Calculated properties

With r²SCAN on r²SCAN+rVV10 geometries, we obtain for a free-standing (001) film of 6 cation layers cut from polar orthorhombic (Pca21) ZrO2 (polar axis c, with 1 NH3 taken up on each face per 27 Å² cell, faces named by its polarization as cut) (remark: not checked against measurements; the film left that phase as it relaxed, and what it became depends on the search; rough, as the bare film leaves this phase) an energy change from the bare film (per NH3 taken up, negative if favorable) of -0.901 eV.
With r²SCAN on r²SCAN+rVV10 geometries, we obtain for a free-standing (100) film of 8 cation layers cut from tetragonal (P42/nmc) Hf0.5Zr0.5O2 (indexed on a 3.6 × 3.6 × 5.2 Å cell, Hf and Zr in alternate planes, with 3 HF taken up on each face per 37 Å² cell) (remark: not checked against measurements; the bare film is only metastable; it may have no barrier to the lower form; only metastable) an energy change from the bare film (per HF taken up, negative if favorable) of -1.980 eV.
With HSE06 on r²SCAN+rVV10 geometries, we obtain for an isolated slab with 6 metal-atom layers built from bulk ferroelectric Pca21 HfO2 in the (101) orientation (polar axis c, 1×2 cell, with 1 × (O²⁻ added on the positive face and O²⁻ taken off on the negative face) per 73 Å² cell) (remark: not checked against measurements; the bare film is only metastable) an energy change from the bare film (per pair of charges put on the faces, negative if favorable) of -1.837 eV and a change in ionisation energy from the bare film (from the bulk band edge, mean of both faces) of 0.15 eV.
With HSE06 on r²SCAN+rVV10 geometries, we obtain for a free-standing (10-10) film of 4 cation layers cut from hexagonal (P-3m1) La2O3 (indexed on a 3.9 × 3.9 × 6.1 Å cell, 2×1 cell, with 2 H2O taken up on each face per 48 Å² cell) (remark: the same calculation in r2SCAN+rVV10 missed its lab check; the bare film is only metastable) an energy change from the bare film (per H2O taken up, negative if favorable) of -2.079 eV.